First-principles data

Crystal; Symmetry; Method; Remark; Alloy formation enthalpy from the C2/c parent compounds ZnInF5 and HgInF5 [meV atom⁻¹]
In2HgZnF10; P-1, no. 2; PBEsol; doubtful: the cell and its end members may not have kept one structure; 19.57